Pt₄Zn₃Al in P4/mmm, No. 123; r²SCAN; density: 14.66 g/cm³; E_compound − E_competing phases: 9 meV per atom; E_coh: 4.59 eV/atom; N(EF): 0.21 per eV per atom
Na₈Si₇O₁₈ in R-3m, No. 166; r²SCAN; density: 3.02 g/cm³; E_compound − E_competing phases: 30 meV per atom; E_coh: 5.47 eV/atom
LiB6C in Amm2; r²SCAN; shear modulus μ: 176 GPa; modulus of elasticity in tension: 406 GPa
V₂O₅ in Pnma, No. 62; r²SCAN+U+rVV10; heat of formation: -2.21 eV/atom [measured: V2O5 (Pmmn): formation enthalpy -373 kcal/mol (298 K)]
Zr3Ge in I-4; r²SCAN; heat of formation: -0.58 eV/atom
Ba2PbTiO6 in Fm-3m; r²SCAN; B0: 151 GPa
CsBi₆Hf₁₅N₁₂ in P-31m, No. 162; GGA-PBEsol; average volume per atom: 17.5 Å³/atom
CaSmSi₂ in Pmmn, No. 59; r²SCAN; B0: 71 GPa
Fe₇Co₁₁ in Cmmm, No. 65; r²SCAN; maximum magnetic moment on an individual atom: 3.05 μB; magnetisation μ0M: 2.33 T; unsigned degree of spin polarisation at EF: 54 %; lowest energy among non-FM spin configurations, referenced to FM: 34 meV per magnetic atom
W₄As₃S₈ in P-3, No. 147; r²SCAN; heat of formation: -0.72 eV/atom
SrCaAlTaO₆ in Pc, No. 7; HSE06; calculated band gap Eg: 5.58 eV
Co₁₆Al₁₄SiB in Cmmm, No. 65; r²SCAN; average volume per atom: 11.1 Å³/atom
YAl3C3 in R3m; r²SCANh; calculated band gap Eg: 0.86 eV
La₃NdSi₄O₅N₆ in P2₁3, No. 198; GGA-PBEsol; density: 5.21 g/cm³; E_compound − E_competing phases: 39 meV per atom
LaYO₃ (401) in Cm, No. 8; r²SCAN; surface energy: 0.98 J/m²
Se₂S₇ in P3₁, No. 144; HSE06; calculated Eg^dir: 3.12 eV